Computed values

At the HSE06+D3(BJ) level, C2H8IN [C2/m] (at 3 GPa) shows a lowest optical phonon at the zone centre (negative if imaginary) of 40.67 cm⁻¹.
According to PET-OMAD-S (machine-learned potential), tetragonal SnGe$_9$Si$_2$ [P$\bar{4}$m2] has a lowest optical phonon at the zone centre (negative if imaginary) of 43.68 cm⁻¹.
According to MACE-MPA-0 (machine-learned potential), tetragonal Mg$_2$CaP$_2$ [I4/mmm] has a lowest optical phonon at the zone centre (negative if imaginary) of -43.49 cm⁻¹.
According to r2SCAN, orthorhombic ordered Mg$_{0.5}$Hg$_{0.5}$Se$_{0.5}$Te$_{0.5}$ [Pmm2] has a lowest optical phonon at the zone centre (negative if imaginary) of 26.61 cm⁻¹.
At the r2SCAN level, a freestanding sheet of MgCl$_2$ (magnesium chloride) (isotropic in-plane strain of +1%) shows a lowest optical phonon at the zone centre (negative if imaginary) of 156.9 cm⁻¹.
According to rVV10, monoclinic C$_7$H$_8$N$_4$Se [P2$_1$] has a lowest optical phonon at the zone centre (negative if imaginary) of 36.48 cm⁻¹.
At the PET-OMat-S (machine-learned potential) level, monoclinic PbAg$_2$S$_3$ [Cc] shows a lowest optical phonon at the zone centre (negative if imaginary) of 24.29 cm⁻¹.
At the MACE-MPA-0 (machine-learned potential) level, tetragonal SnAgPd$_2$ [P4/mmm] shows a lowest optical phonon at the zone centre (negative if imaginary) of 82.58 cm⁻¹.
According to PBEsol, tetragonal Be$_4$CsAs$_3$ [P4/mmm] has a lowest optical phonon at the zone centre (negative if imaginary) of 60.87 cm⁻¹.
At the PET-OMat-S (machine-learned potential) level, trigonal Ga$_2$NiRu$_3$ [P$\bar{3}$m1] shows a lowest optical phonon at the zone centre (negative if imaginary) of 115.0 cm⁻¹.
At the PET-OMat-S (machine-learned potential) level, orthorhombic MnNb$_5$ [Cmmm] shows a lowest optical phonon at the zone centre (negative if imaginary) of 115.3 cm⁻¹.
At the PBEsol level, tetragonal AgGdOS [P4/nmm] shows a lowest optical phonon at the zone centre (negative if imaginary) of 22.90 cm⁻¹.
At the r2SCAN level, γ-zirconium monohydride [P4$_2$/mmc] (+0.8% (001) biaxial strain) shows a lowest optical phonon at the zone centre (negative if imaginary) of 149.8 cm⁻¹.
At the HSE06 level, tetragonal Bi$_8$NiZnRh$_2$ [I4/mmm] shows a lowest optical phonon at the zone centre (negative if imaginary) of 40.75 cm⁻¹.
According to EAM (force field), monoclinic AlAg$_8$ [C2/m] has a lowest optical phonon at the zone centre (negative if imaginary) of 89.45 cm⁻¹.
At the PET-OMat-S+D3(BJ) (machine-learned potential) level, monoclinic ordered Rb$_{0.4}$Na$_{0.6}$Br [C2/m] shows a lowest optical phonon at the zone centre (negative if imaginary) of 42.07 cm⁻¹.
According to SevenNet-l3i5 (machine-learned potential), MgSc2SiSe6 [R-3] has a lowest optical phonon at the zone centre (negative if imaginary) of 89.09 cm⁻¹.
At the r2SCAN level, rhombohedral Cr$_2$CdGeO$_6$ [R3] shows a lowest optical phonon at the zone centre (negative if imaginary) of 116.1 cm⁻¹.
At the PET-OMat-S (machine-learned potential) level, cubic W$_3$Ta$_5$ [Im$\bar{3}$m] shows a lowest optical phonon at the zone centre (negative if imaginary) of 113.9 cm⁻¹.
At the r²SCAN+D3(BJ) level, tetragonal Cs$_2$UO$_4$ (cesium uranate) [I4/mmm] shows a lowest optical phonon at the zone centre (negative if imaginary) of 68.81 cm⁻¹, a mean electronic relative permittivity of 3.842, a long-wavelength refractive index (mean over directions) of 1.960 and a birefringence (extraordinary less ordinary index) of -0.197.
At the rev-vdW-DF2 level, monoclinic TiSnBr$_6$ [C2/m] shows a lowest optical phonon at the zone centre (negative if imaginary) of -25.11 cm⁻¹.
At the MACE-MPA-0 (machine-learned potential) level, cubic RuHfK$_2$O$_6$ [Fm$\bar{3}$m] shows a lowest optical phonon at the zone centre (negative if imaginary) of 143.8 cm⁻¹.
According to SevenNet-0+D3(BJ) (machine-learned potential), monoclinic C$_2$H$_2$N$_6$O$_4$ [P2$_1$/c] (at 1.5 gigapascals) has a lowest optical phonon at the zone centre (negative if imaginary) of 32.21 cm⁻¹.
At the PET-OMat-S (machine-learned potential) level, orthorhombic Au$_2$InSb$_3$ [Imm2] shows a lowest optical phonon at the zone centre (negative if imaginary) of 18.93 cm⁻¹.
According to MACE-MPA-0+D3(BJ) (machine-learned potential), monoclinic PtZrSSe$_3$ [Pm] has a lowest optical phonon at the zone centre (negative if imaginary) of 69.00 cm⁻¹.
According to PET-OMat-S (machine-learned potential), monoclinic LiKRbAs [P2$_1$/m] has a lowest optical phonon at the zone centre (negative if imaginary) of 53.93 cm⁻¹.
At the PBEsol level, tetragonal CuPdTi$_4$ [P4/mmm] shows a lowest optical phonon at the zone centre (negative if imaginary) of 88.44 cm⁻¹.
At the PBEsol level, tetragonal Ga$_2$CuRh$_2$MnTi$_2$ [P$\bar{4}$m2] shows a lowest optical phonon at the zone centre (negative if imaginary) of 111.4 cm⁻¹.
At the MACE-MPA-0 (machine-learned potential) level, orthorhombic V$_{10}$SrO$_{15}$ [Cmce] (uniaxial [010] strain of +3%, laterally clamped) (remark: doubtful: it relaxed to a cell whose proportions differ from the given one's by over 8%) shows a lowest optical phonon at the zone centre (negative if imaginary) of -237.6 cm⁻¹.
At the PBEsol level, hexagonal TiZr$_4$C$_2$Se [P$\bar{6}$m2] shows a lowest optical phonon at the zone centre (negative if imaginary) of 82.10 cm⁻¹.
At the vdW-DF-cx level, SrCa3Mg4 [P4/mmm] shows a lowest optical phonon at the zone centre (negative if imaginary) of 66.37 cm⁻¹.
At the PET-OMat-S (machine-learned potential) level, monoclinic Ag$_3$Au$_2$Pt$_4$ [C2/m] shows a lowest optical phonon at the zone centre (negative if imaginary) of 54.15 cm⁻¹.